Calculated properties

With HISS, we obtain for low-density amorphous InGaZnO4 (4.75 g/cm³) with one O atom replaced by N (oxygen site, original nearest neighbors: Ga 1.83 Å, In 2.10 Å, In 2.21 Å) (remark: a learned potential made the glass; not checked against measurements, and a related check on crystals missed; one site in one model) a reaction energy for filling the oxygen vacancy with ½N2 (charge state 0 → -1, Fermi level at the CBM, negative if favorable) of 0.21 eV and a reaction energy for filling the oxygen vacancy with ½N2 (charge state +2 → -1, Fermi level at the CBM, negative if favorable) of -1.73 eV.